Computed values

elementary step CH$_{2}$CH(CH$_{2}$)O* + O* → CH$_{2}$CH(CH)O* + OH* on Rh(211) by RPBE//rev-vdW-DF2 (remark: not checked against measurements) => reaction energy for separately adsorbed reactants and products -0.15 eV
reaction Ti(N(CH3)2)2Cl* + AlH3Cl* → TiH(N(CH3)2)2Cl* + AlH2Cl* on Al-terminated γ-TiAl(110) by RPBE//rev-vdW-DF2 (remark: this method puts whole depositions too far uphill; a bond is so stretched that an adsorbate may be little more than its pieces) => reaction energy for separately adsorbed reactants and products -0.07 eV
AlH$_{3}$(N(CH$_{3}$)$_{3}$)(ads) → AlH$_{3}$(ads) + N(CH$_{3}$)$_{3}$(ads) on RhAl(110) (Al/Rh-terminated) by RPBE//rev-vdW-DF2 (remark: this method puts whole depositions too far uphill) => reaction energy for separately adsorbed reactants and products 0.46 eV
the reaction CH3NHC* → CH3NC* + H* on W(110) by RPBE//rev-vdW-DF2 (remark: not checked against measurements) => reaction energy for separately adsorbed reactants and products -0.52 eV
reaction Al(acac)(CH3)2* → Al(CH3)2* + acac* on Ru(10-15), acac: acetylacetonate by optB88-vdW//rev-vdW-DF2 (remark: this method puts whole depositions too far uphill) => reaction energy for separately adsorbed reactants and products -0.24 eV
methylated a-SiO$_{2}$ representing SiOCH, with surface densities of 2.8 nm⁻² for Si-CH$_{3}$ and 1.4 nm⁻² for OH, reaction FC6H4NH2 → C6H5FN* + H* (by N-H scission, opening one of the surface's Si-O bonds), surface cell area 1.45 nm² by HSE06-D3(BJ)//r²SCAN+rVV10 (remark: not checked against measurements; one patch of a glass that a learned potential made; the slab may have a lower form) => ΔE$_{rxn}$ (separated reactants → adsorbed products) -0.64 eV
decomposition of surface-bound MoOF$_{3}$ to surface-bound MoF$_{3}$ and oxygen adatom on Mo(321) by RPBE//rev-vdW-DF2 (remark: this method puts whole depositions too far uphill) => reaction energy for separately adsorbed reactants and products -0.45 eV
elementary step CCH$_{2}$CHCCCH$_{2}$CHC* + O* → CCHCH$_{2}$CCCHCHC* + OH* on Ir(111) by r²SCAN+rVV10//rev-vdW-DF2 (remark: not checked against measurements) => reaction energy for separately adsorbed reactants and products 0.09 eV
germanium monolayer on silicon (001)-(2×1), hydrogen-passivated away from the reaction site, reaction Cl* + H* → HCl(g) (recombinative desorption) at the two atoms of one dimer (Ge-Cl and Ge-H), 2.36 nm² supercell by HSE06-D3(BJ)//r²SCAN+rVV10 (remark: not checked against measurements) => reaction energy to the separated products 2.18 eV, energy change of reaction up to the adsorbed products 1.83 eV, desorption energy of the gas-phase product 0.36 eV
clean Si(001)-2×1, reaction Si3H8(g) → Si2H5* + SiH3* (dissociative adsorption; the two halves go to facing atoms of two dimer rows) at whichever two nearby dimer atoms give the lowest path (bare Si and bare Si), 2.36 nm² cell by HSE06-D3(BJ)//r²SCAN+rVV10 (remark: not checked against measurements; a state with two lone dangling bonds may have a lower, spin-polarized form) => product energy referenced to the separated reactants -2.62 eV
bare TiN(100), reaction [CH3O]* + HfCl4 → Cl* + [CH3O]HfCl3 at a full inhibitor layer of trimethoxy(propyl)silane (bound by Si(nPr)(OMe)3 → SiC5H13O2* + CH3O*; 1.7 per nm²), 1.78 nm² cell by optB88-vdW//r²SCAN+rVV10 (remark: not checked against measurements; in the adsorbed product the ligand only bridges to the surface) => ΔE$_{rxn}$ (separated reactants → adsorbed products) -1.72 eV
amorphous Al2O3 with 7.2 OH per nm², reaction MoCl5 → MoCl4* + Cl* at a full inhibitor layer of methanesulfonic acid (bound by MeSO3H + OH* → CH3SO3* + H2O; 3.6 per nm²), 1.11 nm² cell by HSE06-D3(BJ)//r²SCAN+rVV10 (remark: not checked against measurements; a surface atom is drawn up, over an unknown barrier; one patch of a glass that a learned potential made; the slab has a lower form) => ΔE$_{rxn}$ (separated reactants → adsorbed products) -0.36 eV